amorphous Ga-Zn-O with Ga:Zn = 2:1, O atom (bonded to 3 Ga; 1.55 Å from the defect) at an O vacancy with two H 3.4 and 5.8 Å away (charge +2; as one H on metal and a hydroxyl; the missing O was bonded to 2 Ga and 1 Zn; the metals nearest to the vacant site are Ga at 1.7 Å, Ga at 2.0 Å, Zn at 2.2 Å, Ga at 3.3 Å and Zn at 3.4 Å); HSE06 on r²SCAN geometries (remark: such values missed their lab check; a learned potential made the glass; includes a lasting rearrangement of the glass); quadrupole coupling C_Q of ¹⁷O: 6.86 MHz
amorphous In-Zn-O with In:Zn = 1:2, O atom (bonded to 1 In and 3 Zn; 2.54 Å from the defect) at an O vacancy holding one H (charge -1; as H on metal; the missing O was bonded to 2 In and 2 Zn; nearest metals Zn at 1.9 Å, In at 1.9 Å, Zn at 2.4 Å, In at 2.6 Å and Zn at 3.0 Å); LAK on r²SCAN geometries (remark: such values missed their lab check; a learned potential made the glass; it may ionize in a larger cell; metals trap two of the electrons, and in HSE06 such forms are almost never as stable as charge +1); quadrupole coupling C_Q of ¹⁷O: 2.69 MHz
amorphous In-Ga-O with In:Ga = 2:1, O atom (bonded to 3 In; 2.87 Å from the defect) at an O vacancy with one H 2.8 Å away (charge -1; as H on metal; the missing O was bonded to 2 In and 2 Ga; the metals nearest to the vacant site are In at 1.8 Å, Ga at 1.9 Å, In at 2.2 Å, Ga at 2.5 Å and Ga at 3.6 Å); LAK on r²SCAN geometries (remark: such values missed their lab check; a learned potential made the glass; metals trap two of the electrons, and in HSE06 such forms are almost never as stable as charge +1; includes a lasting rearrangement of the glass); quadrupole coupling C_Q of ¹⁷O: 4.50 MHz
amorphous mixed oxide of indium, gallium and zinc in the atomic proportions 3:2:1, O atom (bonded to 3 In and 1 Zn; 3.34 Å from the defect) at interstitial H (charge -1; as a hydroxyl; nearest metals Zn at 2.4 Å, Ga at 2.4 Å, Ga at 2.5 Å, Ga at 2.7 Å and In at 2.9 Å); r2SCAN (remark: such values missed their lab check; a learned potential made the glass; metals trap two of the electrons, and in HSE06 such forms are almost never as stable as charge +1; includes a lasting rearrangement of the glass); quadrupole coupling C_Q of ¹⁷O: 1.84 MHz; field-gradient asymmetry η: 0.34
amorphous In-Ga-Zn oxide (In:Ga:Zn = 1:4:1), O atom (bonded to 2 Ga and 2 Zn; to 1 Ga and 2 Zn without the defect; 3.89 Å from the defect) at an O vacancy (charge +2; the missing O was bonded to 1 In, 1 Ga and 1 Zn; nearest metals Ga at 2.0 Å, Zn at 2.3 Å, In at 2.8 Å, Ga at 3.1 Å and Zn at 3.1 Å); HSE06 on r²SCAN geometries (remark: such values missed their lab check; a learned potential made the glass; includes a lasting rearrangement of the glass); quadrupole coupling C_Q of ¹⁷O: -3.39 MHz
amorphous In-Ga-O with In:Ga = 1:5, O atom (bonded to 3 Ga; 2.71 Å from the defect) at interstitial H (charge +1; as a hydroxyl; nearest metals Ga at 2.5 Å, Ga at 2.6 Å, In at 2.8 Å, Ga at 2.8 Å and In at 2.9 Å); r2SCAN (remark: such values missed their lab check; a learned potential made the glass); quadrupole coupling C_Q of ¹⁷O: 5.59 MHz; field-gradient asymmetry η: 0.32
amorphous Ga-Zn oxide (Ga:Zn = 1:5), O atom (bonded to 2 Ga and 1 Zn; 2.73 Å from the defect) at interstitial H (charge -1; as a hydroxyl; nearest metals Zn at 2.4 Å, Zn at 2.4 Å, Zn at 2.5 Å, Ga at 2.6 Å and Zn at 2.8 Å); HSE06 on r²SCAN geometries (remark: such values missed their lab check; a learned potential made the glass; metals trap two of the electrons, and in HSE06 such forms are almost never as stable as charge +1); quadrupole coupling C_Q of ¹⁷O: 5.40 MHz
amorphous In-Ga-O with In:Ga = 1:2, O atom (bonded to 2 In and 1 Ga; 2.34 Å from the defect) at an O vacancy holding one H (charge -1; as H on metal; the missing O was bonded to 1 In and 2 Ga; nearest metals Ga at 1.5 Å, In at 1.6 Å, Ga at 2.3 Å, Ga at 3.3 Å and In at 3.4 Å); HSE06 on r²SCAN geometries (remark: such values missed their lab check; a learned potential made the glass; metals trap two of the electrons, and in HSE06 such forms are almost never as stable as charge +1); quadrupole coupling C_Q of ¹⁷O: 5.43 MHz
amorphous Ga-Zn-O with Ga:Zn = 1:2, O atom (bonded to 1 Ga and 2 Zn at 1.83 to 1.95 Å), defect-free, melt-quenched sample 5; HSE06 on r²SCAN geometries (remark: such values missed their lab check; a learned potential made the glass); quadrupole coupling C_Q of ¹⁷O: 4.55 MHz
amorphous Ga-Zn oxide (Ga:Zn = 1:1), O atom (bonded to 1 Ga and 2 Zn; 3.27 Å from the defect) at an O vacancy with one H 4.0 Å away (charge -1; as H on metal; the missing O was bonded to 2 Ga and 2 Zn; the metals nearest to the vacant site are Ga at 1.3 Å, Zn at 1.8 Å, Zn at 2.1 Å, Zn at 3.2 Å and Zn at 3.4 Å); HSE06 on r²SCAN geometries (remark: such values missed their lab check; a learned potential made the glass; metals trap two of the electrons); quadrupole coupling C_Q of ¹⁷O: 4.09 MHz
amorphous In-Ga-Zn oxide (In:Ga:Zn = 2:3:1), O atom (bonded to 2 In and 2 Zn; 2.82 Å from the defect) at an O vacancy (charge 0; the missing O was bonded to 2 Ga and 1 Zn; nearest metals Ga at 1.5 Å, Zn at 1.8 Å, In at 2.5 Å, Ga at 3.0 Å and Zn at 3.2 Å); LAK on r²SCAN geometries (remark: such values missed their lab check; a learned potential made the glass); quadrupole coupling C_Q of ¹⁷O: 4.38 MHz